First-principles data

Task: estimate the HISS result for the C<sub>O</sub>-Cu<sub>i</sub> associate in quartz (SiO<sub>2</sub>) (#154) (net spin 2 μB at charge +1 and 1 μB at charge 0) (remark: the spin is unsure; one vibration describes it poorly; such barriers missed their lab check, and real ones can be far lower).
Answer: Marcus barrier for valence-band hole capture by the 0 charge state 1.27 eV

Task: estimate the rev-vdW-DF2 result for the reaction SiHCl3* → SiHCl2* + Cl* on Si-terminated NiSi2(111) precovered with 5.2 CH2CHCH2 per nm² (1.15 nm² cell) (remark: this method missed its lab check on clean surfaces' barriers; the layer has a lower arrangement that the search missed; the surface itself rearranges; the search may have missed a lower arrangement of the layer; the barrier may be too low, as DFT didn't follow the whole path).
Answer: TS energy vs. gas-phase reactant 1.69 eV

Task: estimate the r²SCAN+rVV10 result for GaN(10-10), with one NH2 on each top Ga and one H on each top N, after adsorbing 1.0 HF per nm² (0.99 nm² cell).
Answer: mean Bader charge per added hydrogen atom bonded to 1 N 0.40 e and average H–N bond length of added H bonded to 1 N 1.025 Å

Task: estimate the r2SCAN meta-GGA result for Nb substituted at the W position in non-crystalline W<sub>50</sub>Si<sub>20</sub>N<sub>30</sub> (mean over sites) (remark: a learned potential made the glass).
Answer: net atomic charge of Nb from Bader analysis 1.42 e, QTAIM atomic volume of Nb 12.8 Å3, μ(Nb) 0 μB and separation of the niobium atom from its closest neighbor 2.05 Å

Q: What does HSE06 on r²SCAN geometries give for a Zn atom (bonded to 5 O; to 4 O without the defect; 2.81 Å from the defect) at interstitial H (charge -1; as H on metal; nearest metals Ga at 1.6 Å, Ga at 2.7 Å, Zn at 2.8 Å, Zn at 3.0 Å and Ga at 3.0 Å) in gallium zinc oxide (amorphous, 2 Ga per 1 Zn) (remark: such values missed their lab check; a learned potential made the glass; usually not the lowest form at this charge; includes a lasting rearrangement of the glass)?
A: The ⁶⁷Zn quadrupole coupling constant (C_Q) is 27.3 MHz.

Task: estimate the rev-vdW-DF2 result for the band of the umbrella of CH3 bonded to C (one mode per cell) at the reacting site after the step Si-H* + Ru(EtCp)(dmpd) → Si-Ru(EtCp)* + Hdmpd (dmpd = 2,4-dimethylpentadienyl) on Si(100)-(2×1)-H phase with all dimers doubly occupied as H–Si–Si–H (1.2 nm² cell) (remark: not checked against measurements; the product may have lower forms).
Answer: IR band intensity per simulation cell (electric field along the surface normal) 0.5 km/mol

Task: estimate the r2SCAN meta-GGA result for an O atom (bonded to 3 In and 1 Zn; 3.86 Å from the defect) at an O vacancy with one H 3.8 Å away (charge -1; as H on metal; the missing O was bonded to 3 In and 1 Zn; the metals nearest to the vacant site are Zn at 1.8 Å, In at 1.8 Å, In at 2.2 Å, Zn at 2.9 Å and In at 3.2 Å) in indium zinc oxide (amorphous, 2 In per 1 Zn) (remark: not checked against measurements; a learned potential made the glass; it may ionize in a larger cell; metals trap two of the electrons, and in HSE06 such forms are almost never as stable as charge +1; without the cell's charged background, about 0.2 eV higher per unit of positive charge; with the core hole its sign may differ).
Answer: initial-state contribution to the O 1s binding energy shift from the average over O atoms in the defect-free film 0.43 eV and initial-state O 1s core-level shift (CLS) from the same atom's binding energy in the pristine structure 0.09 eV

Task: estimate the r2SCAN meta-GGA result for an O atom (bonded to 1 In, 1 Ga and 1 Zn; 3.00 Å from the defect) at an O vacancy (charge 0; the missing O was bonded to 1 In and 2 Ga; nearest metals Ga at 1.3 Å, In at 1.9 Å, Ga at 2.0 Å, Zn at 3.3 Å and Ga at 3.4 Å) in amorphous indium gallium zinc oxide with an atomic ratio of In:Ga:Zn = 1:4:1 (remark: such values missed their lab check; a learned potential made the glass).
Answer: nuclear quadrupole coupling constant C_Q of ¹⁷O 5.28 MHz and asymmetry η<sub>Q</sub> of the quadrupole coupling tensor 0.39